Calculated properties

- Ga2Te3 (Cc): r²SCAN max. principal κL (300 K, BTE, r2SCAN) 3.83 W/(m K)
- DyNiBi (F-43m): r²SCAN max. principal κL (300 K, BTE, r2SCAN) 10.48 W/(m K), relative increase in r²SCAN κ_lat at room temperature on removing phonon-isotope scattering 0.95 %
- Mg4 Nb2 O9 (P-3c1): r²SCAN max. principal κL (300 K, BTE, r2SCAN) 7.99 W/(m K)
- Cs3 O8 Ta1 (I-42m): r²SCAN max. principal κL (300 K, BTE, r2SCAN) 0.73 W/(m K)
- Be1 Cu2 Si1 Te4 (I-4), temperature: 300, grain: 20: r2SCAN+rVV10 max. principal κL (300 K, BTE, r2SCAN) 12.60 W/(m K), isotope-pure κph at room temperature, averaged over directions (BTE, r2SCAN) 12.95 W/(m K), 4ph scattering rate Γ_4ph normalised by the total rate for heat-carrying modes at room temperature (BTE with r2SCAN force constants) 13.1 %, mean free path above which phonons carry half of the heat at room temperature (Boltzmann transport, r²SCAN) 176.0 nm, lattice thermal conductivity along the a axis at room temperature from the Boltzmann transport equation with r2SCAN 12.60 W/(m K), κ_lat,b (300 K, BTE, r2SCAN) 12.60 W/(m K)
- tetragonal PbTeO3: r2SCAN+rVV10 max. principal κL (300 K, BTE, r2SCAN) 1.00 W/(m K)
- HfSnO4 (P2/c), temperature: 300: r²SCAN max. principal κL (300 K, BTE, r2SCAN) 18.13 W/(m K), isotope-pure κph at room temperature, averaged over directions (BTE, r2SCAN) 16.01 W/(m K), 4ph scattering rate Γ_4ph normalised by the total rate for heat-carrying modes at room temperature (BTE with r2SCAN force constants) 2.6 %, mean free path above which phonons carry half of the heat at room temperature (Boltzmann transport, r²SCAN) 74.3 nm, lattice thermal conductivity along the a axis at room temperature from the Boltzmann transport equation with r2SCAN 16.76 W/(m K), κ_lat,b (300 K, BTE, r2SCAN) 12.78 W/(m K)
- Ac3 O6 Tl1 (Cmc21): r²SCAN max. principal κL (300 K, BTE, r2SCAN) 3.71 W/(m K)
- La1 S3 Sc1 (Pnma), temperature: 300: r²SCAN max. principal κL (300 K, BTE, r2SCAN) 2.68 W/(m K), isotope-pure κph at room temperature, averaged over directions (BTE, r2SCAN) 2.44 W/(m K), 4ph scattering rate Γ_4ph normalised by the total rate for heat-carrying modes at room temperature (BTE with r2SCAN force constants) 9.7 %, mean free path above which phonons carry half of the heat at room temperature (Boltzmann transport, r²SCAN) 31.3 nm, lattice thermal conductivity along the a axis at room temperature from the Boltzmann transport equation with r2SCAN 2.68 W/(m K), κ_lat,b (300 K, BTE, r2SCAN) 2.50 W/(m K)
- ilmenite-type ZnGeO3: r2SCAN+rVV10 max. principal κL (300 K, BTE, r2SCAN) 11.66 W/(m K)
- Zn3InAlO6 (R3m): r²SCAN max. principal κL (300 K, BTE, r2SCAN) 30.56 W/(m K)
- Cd1 O6 Pt3 (Cmmm): r²SCAN max. principal κL (300 K, BTE, r2SCAN) 52.10 W/(m K)
- SnP2S6 (R3): r2SCAN+rVV10 max. principal κL (300 K, BTE, r2SCAN) 7.57 W/(m K)
- In1 S6 Sc3 (I41/amd), temperature: 300, grain: 50: r²SCAN max. principal κL (300 K, BTE, r2SCAN) 6.33 W/(m K), isotope-pure κph at room temperature, averaged over directions (BTE, r2SCAN) 6.12 W/(m K), 4ph scattering rate Γ_4ph normalised by the total rate for heat-carrying modes at room temperature (BTE with r2SCAN force constants) 5.0 %, mean free path above which phonons carry half of the heat at room temperature (Boltzmann transport, r²SCAN) 129.6 nm, lattice thermal conductivity along the a axis at room temperature from the Boltzmann transport equation with r2SCAN 6.33 W/(m K), κ_lat,b (300 K, BTE, r2SCAN) 6.33 W/(m K)
- pyrochlore Lu2Sn2O7: r²SCAN max. principal κL (300 K, BTE, r2SCAN) 2.43 W/(m K)
- Bi1 S3 Sc1 (R3c): r²SCAN max. principal κL (300 K, BTE, r2SCAN) 2.58 W/(m K)
- Cs1 Li1 O2 Zn1 (I-4m2): r2SCAN+rVV10 max. principal κL (300 K, BTE, r2SCAN) 7.99 W/(m K), lattice thermal conductivity relative to bulk for a grain size of 50 nm at room temperature (dispersion-corrected r2SCAN) 71 %
- Ca1 Cd3 Se4 (I-42m): r2SCAN+rVV10 max. principal κL (300 K, BTE, r2SCAN) 1.97 W/(m K)
- Ag1 Ga1 Se4 Sn1 (I-4): r²SCAN max. principal κL (300 K, BTE, r2SCAN) 2.25 W/(m K)
- Cd2 Hg1 S3 (Cmc21), temperature: 300: r2SCAN+rVV10 max. principal κL (300 K, BTE, r2SCAN) 1.44 W/(m K), isotope-pure κph at room temperature, averaged over directions (BTE, r2SCAN) 1.25 W/(m K), 4ph scattering rate Γ_4ph normalised by the total rate for heat-carrying modes at room temperature (BTE with r2SCAN force constants) 32.0 %, mean free path above which phonons carry half of the heat at room temperature (Boltzmann transport, r²SCAN) 9.9 nm, lattice thermal conductivity along the a axis at room temperature from the Boltzmann transport equation with r2SCAN 1.14 W/(m K), κ_lat,b (300 K, BTE, r2SCAN) 1.15 W/(m K)
- Br3 Ir1 Te6 (R-3c): r2SCAN+rVV10 max. principal κL (300 K, BTE, r2SCAN) 2.18 W/(m K)
- Li2MgO2 (P-3m1): r²SCAN max. principal κL (300 K, BTE, r2SCAN) 19.62 W/(m K)
- tetragonal scheelite BiVO4: r²SCAN max. principal κL (300 K, BTE, r2SCAN) 1.77 W/(m K)
- As4 Cd2 Si1 Sn1 (I-4): r²SCAN max. principal κL (300 K, BTE, r2SCAN) 6.37 W/(m K)